Simulation summary

formula  space group  functional  result  measured
Ba$_2$Ag$_3$InSn$_4$  C2, no. 5  r2SCAN meta-GGA  mass density 7.05 g/cm³; signed distance to the hull of all other phases (positive above) 2 meV/atom; cohesive energy 3.24 eV/atom; total density of states (TDOS) at E$_F$ 0.31 per eV per atom  -
CsNO3  Pmmn  r²SCAN+rVV10  mass density 3.86 g/cm³; signed distance to the hull of all other phases (positive above) -149 meV/atom; cohesive energy 3.96 eV/atom  CsNO3 (P31): density = 3.66 g/cm³ (298 K)
AlZr$_4$Se$_8$  F$\bar{4}$3m, no. 216  r2SCAN meta-GGA  mass density 5.33 g/cm³; signed distance to the hull of all other phases (positive above) 25 meV/atom; cohesive energy 5.03 eV/atom; total density of states (TDOS) at E$_F$ 0.38 per eV per atom  -
CoNi4H  P2/m  r2SCAN meta-GGA  mass density 8.91 g/cm³; signed distance to the hull of all other phases (positive above) 40 meV/atom; cohesive energy 4.25 eV/atom; total density of states (TDOS) at E$_F$ 0.89 per eV per atom  -
L10 NiPt  P4/mmm  OFR2  mass density 16.32 g/cm³; total density of states (TDOS) at E$_F$ 1.17 per eV per atom  -
zavaritskite (BiOF)  -  r²SCAN+rVV10  mass density 9.45 g/cm³; signed distance to the hull of all other phases (positive above) -33 meV/atom; cohesive energy 4.11 eV/atom  density = 9.1 g/cm³ (E0_1 type)
Rb$_2$TeO$_3$  C2/m, no. 12  r²SCAN+rVV10  mass density 4.23 g/cm³; signed distance to the hull of all other phases (positive above) 13 meV/atom; cohesive energy 3.76 eV/atom  -
K$_2$SiAs$_2$  Ibam, no. 72  r2SCAN meta-GGA  mass density 2.87 g/cm³; signed distance to the hull of all other phases (positive above) -89 meV/atom; cohesive energy 3.01 eV/atom  -